Simulation summary

Within PBE, an antimony atom occupying a nitrogen lattice site (next to 5 Sc) in ordered Sc0.75Ga0.25N in Pm (site fraction 1/16) is found to have a substitution energy of 5.21 eV.

Within PBE+D3(BJ), a tellurium atom occupying an antimony lattice site (site 2 of 2) in ordered GaAs0.5Sb0.5 in R3m (site fraction 1/8) (remark: doubtful: it includes the strain energy of another functional's geometry) is found to have a substitution energy of 0.17 eV.

Within PBEsol, a tungsten atom occupying a bismuth lattice site in K2BiNbO6 in Fm-3m (site fraction 1/4) is found to have a substitution energy of -6.22 eV.

A tantalum atom occupying a niobium lattice site in NbWS4 in P-6m2 (site fraction 1/4) was studied in rVV10, where its substitution energy equals 0.02 eV.

Within PBEsol, a tin atom occupying a gallium lattice site in CaGaGeH in P3m1 (site fraction 1/9) (remark: doubtful: it includes the strain energy of another functional's geometry) is found to have a substitution energy of 1.39 eV.

An antimony atom occupying an arsenic lattice site in LiAsF6 in R-3 (site fraction 1/4) was studied in PBEsol, where its substitution energy equals -1.16 eV.

Within r2SCAN, a substitutional iodine atom in Se in Pm-3m (site fraction 1/64) (remark: doubtful) is found to have a substitution energy of 0.48 eV.

Ga substituting for Ti in Mg2TiGeO6 in R3 (1 in 4) was studied in MACE-MPA-0 (machine-learned potential), where its substitution energy equals 4.69 eV.

Within PET-OMat-S (machine-learned potential), a gallium atom occupying an aluminum lattice site (next to 8 Al, 1 Nb, 1 Ta and 2 Ti) in TiTaNbAl9 in Fmm2 (site fraction 1/27) is found to have a substitution energy of 0.05 eV.

A chlorine atom occupying a sulfur lattice site (site 1 of 2) in SnSSe in P3m1 (site fraction 1/8) was studied in PBE+D3 (remark: doubtful: it includes the strain energy of another functional's geometry), where its substitution energy equals -0.52 eV.

Sb substituting for W in a sheet of WSeTe (1 in 12) was studied in vdW-DF-cx (remark: doubtful: it includes the strain energy of another functional's geometry), where its substitution energy equals 3.06 eV.

An aluminum atom occupying a mercury lattice site (site 2 of 5) in CdHg5Te6 in P1 (site fraction 1/10) was studied in PET-OMat-S (machine-learned potential), where its substitution energy equals -0.39 eV.

A fluorine atom occupying an oxygen lattice site (next to 2 Zr) in Pb2ZrTiO6 in Pm (site fraction 1/18) was studied in PBE, where its substitution energy equals -0.15 eV.

A bromine atom occupying a chlorine lattice site in hexagonal LaCl3 (site fraction 1/18) was studied in PBE, where its substitution energy equals 0.47 eV.

Within PBE, a gallium atom occupying an aluminum lattice site in B1 AlN (site fraction 1/16) (remark: doubtful: it includes the strain energy of another functional's geometry) is found to have a substitution energy of 2.88 eV.

Mg substituting for Ag (next to 3 Br and 3 Cl) in Ag3ClBr2 in P-3m1 (1 in 12) was studied in r2SCAN, where its substitution energy equals -1.47 eV.

A lead atom occupying a tin lattice site in Na3Sn in I4/mmm (site fraction 1/8) was studied in PET-OMat-S (machine-learned potential), where its substitution energy equals 0.03 eV.

Within rev-vdW-DF2, an antimony atom occupying a platinum lattice site in TiPtS2Se2 in P-3m1 (site fraction 1/4) is found to have a substitution energy of 0.79 eV.

An oxygen atom occupying a nitrogen lattice site (site 2 of 3) in ordered Hf0.2Ti0.8N in R-3m (site fraction 1/20) was studied in SevenNet-l3i5 (machine-learned potential), where its substitution energy equals -1.33 eV.

Within r2SCAN+rVV10, a gallium atom occupying a silicon lattice site (next to 3 N and 1 O) in BaSi6N8O in Cm (site fraction 1/12) (remark: doubtful: it includes the strain energy of another functional's geometry) is found to have a substitution energy of 4.26 eV.

An iron atom occupying a cobalt lattice site in delafossite PdCoO2 (site fraction 1/7) was studied in r2SCAN+rVV10 (remark: doubtful), where its substitution energy equals 0.08 eV.

Within r2SCAN+rVV10+SOC, a lead atom occupying an indium lattice site (next to 4 Sb) in In3PSb2 in P3m1 (site fraction 1/12) (remark: doubtful: it includes the strain energy of another functional's geometry) is found to have a substitution energy of 1.18 eV.

Within r2SCAN, an indium atom occupying a magnesium lattice site in MgNi2Ga in Fm-3m (site fraction 1/8) is found to have a substitution energy of 0.49 eV.

Within PBE, Pb substituting for Ga (site 3 of 3) in Mg2ScGa3O8 in Cm (1 in 6) is found to have a substitution energy of 4.38 eV.